Calculated properties

Task: estimate the PBE0-D3(BJ)//ωB97X-D3(BJ) result for the gas-phase DEA pathway from CH2FCF3 to the fragment anion CH2F⁻ and its neutral counterpart CF3 (parent molecule: 1,1,1,2-tetrafluoroethane) (remark: not checked against measurements).
Answer: thermochemical threshold at 0 K 3.95 eV

Task: estimate the ωB97M-V//ωB97X-D3(BJ) result for the gas-phase dissociation TiOBr2 → TiOBr + Br (remark: not checked against measurements; unsure, as CCSD(T) disagrees).
Answer: bond dissociation energy at 0 K 3.60 eV

Task: estimate the CCSD(T)//PBE0-D3(BJ) result for the gas-phase reaction GaMe3 + H2S → GaMe2(SH) + CH4 (remark: not checked against measurements; the barrier from the reactants' complex may be much higher).
Answer: H_TS − ΣH(separated reactants) at 298 K, one step 50.9 kJ/mol

Task: estimate the r²SCAN result for Ru in solid solution in TiC in No. 225 (rich limits from the elemental reference phases or the onset of spontaneous vacancy formation, neglecting secondary compound phases) (remark: not checked against measurements).
Answer: Ti-rich equilibrium activation enthalpy of interstitial diffusion, with its most stable site as the zero of energy 6.94 eV and C-rich equilibrium activation enthalpy of interstitial diffusion, with its most stable site as the zero of energy 7.74 eV

Task: estimate the r2SCAN with HSE06 band edges result for a palladium interstitial in o-HfO2 in No. 29 (remark: a lower state may be missing; such peaks were too low in GaN).
Answer: peak emission energy E_em for electron capture at charge +1 (if radiative) 1.91 eV

Task: estimate the harmonic transition-state theory on rev-vdW-DF2 result for the conversion of adsorbed RhCl(CO)2 and adsorbed hydrogen into adsorbed Rh(CO)2 and adsorbed HCl on Al/Rh-terminated RhAl(110) (remark: this method missed its lab check on barriers; only an estimate, as no saddle converged).
Answer: log10(k_f/s⁻¹) at 200 °C, per site at unit coverages -4.5, log10(k_f/s⁻¹) at 300 °C, per site at unit coverages -1.2, log10(k_f/s⁻¹) at 400 °C, per site at unit coverages 1.0 and log10 k_b (s⁻¹ per site, unit coverages) at 300 °C 3.7

Q: What does DD-PBE0 on HSE06 geometries give for P on Si's site next to a vacancy of Si in zinc-blende SiGe in F-43m (an ordered alloy, charge 0, spin 1/2, about C1 symmetry, nucleus: P with 4 Ge at 2.38 to 2.44 Å, part of the defect, 4.58 Å from the atom with the most spin) (remark: the ground state is unsure; the isotropic part lacks core polarization)?
A: The ³¹P Fermi contact hyperfine constant is 7.90 MHz and the dipolar ³¹P hyperfine coupling T (A∥ = A_iso + 2T) is 1.08 MHz.

Q: What does optB88-vdW//rev-vdW-DF2 give for the reaction CH3CHC(O)CHCHCHCH* → CH3CHC(O)CHCHCHC* + H* on Rh(111) (remark: not checked against measurements)?
A: The reaction energy E_rxn, non-interacting separate adsorbates is -0.05 eV.